hydrogen-covered (110) surface of silicon, reaction SiH3CH3(g) + H* → SiH2CH3* + H2(g) (exchange with a surface group; the molecule's Si atom gives one of its own H atoms to the leaving group, and takes the surface's) at a surface Si atom, simulation cell of area 1.25 nm²; HSE06-D3(BJ)//r2SCAN+rVV10 (remark: its k-points omit Γ, so the gap may be too wide); lowest unoccupied level of the slab (after the step, with any gaseous product gone, relative to vacuum): -2.91 eV